{"compound": "self-trapped holes (a peroxide at charge +2) in amorphous In-Ga-Zn oxide (In:Ga:Zn = 3:1:2)", "system": "on atoms within a few Å of an O site at the top of the valence band, originally bonded to Zn at 1.95 Å, Zn at 2.00 Å, In at 2.08 Å, Zn at 2.39 Å", "method": "DD-PBE0", "remark": "a learned potential made the glass; not checked against measurements, and a related check on crystals missed; a single hole may be bound too weakly; one site in one model", "charge-state transition level (+1/+2) under the CBM [eV]": 0.53, "charge-state transition level (0/+1) under the CBM [eV]": 2.12, "charge-state transition level (+1/+2) referenced to the VBM [eV]": 2.34, "charge-state transition level (0/+1) referenced to the VBM [eV]": 0.74}